Calculated properties

An O atom (bonded to 1 Ga and 2 Zn; 2.00 Å from the defect) at interstitial H (charge +1; as a hydroxyl; nearest metals Ga at 2.5 Å, Ga at 2.6 Å, In at 2.6 Å, Ga at 2.9 Å and Zn at 3.1 Å) in amorphous InGaZnO4 was studied in DFT-r2SCAN (remark: not checked against measurements; a learned potential made the glass; without the cell's charged background, about 0.2 eV higher per unit of positive charge; with the core hole its sign may differ), where its initial-state O 1s core-level binding energy shift relative to the O average in the defect-free film equals 0.13 eV and its O 1s binding energy shift without final-state effects, relative to the same atom in the absence of the defect equals 0.46 eV.